the reaction CH3CH2C* → CH3CHC* + H* on Si-terminated C54-TiSi2(111) by harmonic transition-state theory on RPBE//rev-vdW-DF2 → log10 of the forward rate constant in s⁻¹ (200 °C) 6.2, log10 of the forward rate constant in s⁻¹ (300 °C) 7.3, log10 of the forward rate constant in s⁻¹ (400 °C) 8.1, log10 of the backward rate constant in s⁻¹ (300 °C, per site at unit coverages) 8.5
Mo(CO)3(a) → Mo(CO)2(a) + CO(a) at the Si-terminated Mo3Si(110) surface by harmonic transition-state theory on rev-vdW-DF2 (remark: this method missed its lab check on barriers; an earlier saddle may be higher) → log10 of the forward rate constant in s⁻¹ (200 °C) 7.1, log10 of the forward rate constant in s⁻¹ (300 °C) 8.0, log10 of the forward rate constant in s⁻¹ (400 °C) 8.7, log10 of the backward rate constant in s⁻¹ (300 °C, per site at unit coverages) 9.8
conversion of TaF5* + H* to TaF4* + HF* on the N termination of ε-TaN(10-11) by harmonic transition-state theory on rev-vdW-DF2 (remark: this method missed its lab check on barriers; a lower path, on which other bonds change too, may exist; only an estimate, as no saddle converged; a reactant or product has no intact minimum) → log10 of the forward rate constant in s⁻¹ (200 °C, per site at unit coverages) -17.4, log10 of the forward rate constant in s⁻¹ (300 °C, per site at unit coverages) -12.0, log10 of the forward rate constant in s⁻¹ (400 °C, per site at unit coverages) -8.2
reaction Ru(dmbd)(CO)2* → Ru(CO)2* + dmbd* on Ru(0001), dmbd: 2,3-dimethylbutadiene by harmonic transition-state theory on rev-vdW-DF2 (remark: this method missed its lab check on barriers; an earlier saddle may be higher; only an estimate, as no saddle converged) → log10 of the forward rate constant in s⁻¹ (200 °C) 1.3, log10 of the forward rate constant in s⁻¹ (300 °C) 3.6, log10 of the forward rate constant in s⁻¹ (400 °C) 5.2, log10 of the backward rate constant in s⁻¹ (300 °C, per site at unit coverages) 1.0
the reaction CH3CH2CH2* → CH3CH2CH* + H* on Sc/Si-terminated ScSi(010) (axes c < a < b) by harmonic transition-state theory on RPBE//rev-vdW-DF2 (remark: the program warned about an electronic state) → log10 of the forward rate constant in s⁻¹ (200 °C) -3.3, log10 of the forward rate constant in s⁻¹ (300 °C) -0.4, log10 of the forward rate constant in s⁻¹ (400 °C) 1.7, log10 of the backward rate constant in s⁻¹ (300 °C, per site at unit coverages) 7.3
reaction N2* → 2 N* on Al-terminated γ-TiAl(110) by harmonic transition-state theory on rev-vdW-DF2 (remark: this method missed its lab check on barriers) → log10 of the forward rate constant in s⁻¹ (200 °C) 9.7, log10 of the forward rate constant in s⁻¹ (300 °C) 10.3, log10 of the forward rate constant in s⁻¹ (400 °C) 10.7, log10 of the backward rate constant in s⁻¹ (300 °C, per site at unit coverages) -15.7, log10 of the reaction probability per collision from the gas (300 °C) 0.0
the reaction AlHCl* → AlH* + Cl* on Al-terminated Al3Ti(110) by harmonic transition-state theory on RPBE//rev-vdW-DF2 → log10 of the forward rate constant in s⁻¹ (200 °C) 8.8, log10 of the forward rate constant in s⁻¹ (300 °C) 9.5, log10 of the forward rate constant in s⁻¹ (400 °C) 10.1, log10 of the backward rate constant in s⁻¹ (300 °C, per site at unit coverages) 12.1
CHNH2(ads) → CHNH(ads) + H(ads) on NiAl(110) with mixed Al/Ni termination by harmonic transition-state theory on r²SCAN+rVV10//rev-vdW-DF2 (remark: the same calculation in rev-vdW-DF2 missed its lab check on barriers) → log10 of the forward rate constant in s⁻¹ (200 °C) 3.9, log10 of the forward rate constant in s⁻¹ (300 °C) 5.6, log10 of the forward rate constant in s⁻¹ (400 °C) 6.8, log10 of the backward rate constant in s⁻¹ (300 °C, per site at unit coverages) 0.2